Task: estimate the HSE06 hybrid DFT result for a calcium self-interstitial in orthorhombic calcium metagermanate perovskite (remark: further charges may be stable).
Answer: transition level above valence band (+2/+1) 3.80 eV, transition level below conduction band (+2/+1) 0.09 eV, transition level above valence band (+1/0) 3.86 eV and transition level below conduction band (+1/0) 0.02 eV

Q: What does HSE06 hybrid DFT give for a zirconium self-interstitial in Zr₂ON₂ (P1) (remark: further charges may be stable)?
A: The transition level above valence band (+4/+3) is 1.66 eV, the transition level below conduction band (+4/+3) is 0.99 eV, the transition level above valence band (+3/+2) is 1.90 eV, the transition level below conduction band (+3/+2) is 0.75 eV, the transition level above valence band (+2/+1) is 2.20 eV and the transition level below conduction band (+2/+1) is 0.45 eV.